{"compound": "Cs3(CO3)Cl", "space_group": "R-3c", "method": "HSE06", "theoretical VBM–CBM gap [eV]": 5.1}
{"compound": "ZnTe", "space_group": "F-43m", "method": "HSE06", "theoretical VBM–CBM gap [eV]": 2.3, "observed": "band gap = 2.26 eV (cubic, 300 K)"}